Simulation summary

optB88-vdW//rev-vdW-DF2 gives the reaction Ru(CH2CHCHCH2)(PhEt)* → Ru(PhEt)* + CH2CHCHCH2* on Ru(0001) precovered with 0.6 PhEt per nm² (1.59 nm² cell, PhEt: ethylbenzene) (remark: the same calculation in rev-vdW-DF2 missed its lab check on clean surfaces' barriers; DFT didn't follow the whole path) an activation energy (E_a) relative to the adsorbed reactant state of 0.45 eV, an E_TS relative to the gas-phase reactant of -2.29 eV and a TS energy shift, covered minus clean surface, gas-referenced of 0.37 eV.
RPBE//rev-vdW-DF2 gives the reaction MoI* → Mo* + I* on Mo(110) an activation energy (E_a) relative to the adsorbed reactant state of 0.11 eV.